## Cs2Rb2K4PdPt3Te8 (P1)
rev-vdW-DF2 results
remark: doubtful: it includes the strain energy of another functional's geometry
energy of mixing ΔE_mix (reference states: CsRbK2Pt2Te4 and CsRbK2Pd2Te4, both in space group C2): 0.624 meV atom⁻¹